Computed values

According to PBEsol, rhombohedral ordered Sr$_{0.25}$Ca$_{0.75}$O (R$\bar{3}$m, #166) has a theoretical minimum direct energy gap of 3.619 eV.
At the PBEsol level, trigonal ordered Ta$_{0.5}$Nb$_{0.5}$N (P3m1, #156) (+1% uniaxial strain along [11-20]) shows an a of 2.953 Å, a unit cell dimension c of 16.58 Å, a density of 11.94 g/cm³, a nearest-neighbor distance averaged over all atoms of 2.189 Å, a shortest Ta–neighbor distance in the first coordination shell of 2.186 Å and a longest Ta bond length in the first coordination shell of 2.207 Å.
At the MACE-MPA-0 (machine-learned potential) level, trigonal SnSi$_5$C$_6$ (P3m1, #156) (remark: without LO-TO splitting) shows a top zone-centre optical mode of 838 cm^-1.
At the WC level, rhombohedral ordered Mg$_{0.5}$Zn$_{0.5}$O (R$\bar{3}$m, #166) shows a theoretical E$_g$ of 2.6 eV. As measured, Mg0.5Zn0.5O (alloy) has a band gap of 4.5 eV (film).
At the PBE level, trigonal ordered Ta$_{0.5}$Nb$_{0.5}$Al$_5$ (P312, #149) (+0.75% biaxial strain in the (0001) plane) shows a strain energy E$_s$ of 0.683 meV per atom and a ⟨σ$_∥$⟩ (tension positive) of 1.129 GPa.
According to RPBE, monoclinic Fe$_2$PtNi (P2/m, #10) (+1.5% biaxial strain in the (001) plane, other dimensions held) has a mean density of states in a window of roughly ±0.2 eV centred on E$_F$ of 0.969 states/eV per atom, an average electron speed at the Fermi level of 2.997 10⁵ m/s, a spin polarisation of the electronic states near the Fermi level of -65.09 % and a maximum spin magnetic moment on a single atom of 2.910 μ_B.
At the r²SCAN level, trigonal HfSiC$_2$ (P3m1, #156) shows a lowest zone-centre optic mode frequency (negative when imaginary) of 37.84 cm^-1.
At the BLYP level, monoclinic Nb$_2$TaRe (P2/m, #10) (on the lattice of Nb2VRe) shows a mean density of states in a window of roughly ±0.2 eV centred on E$_F$ of 0.578 states/eV per atom and an average electron speed at the Fermi level of 6.627 10⁵ m/s.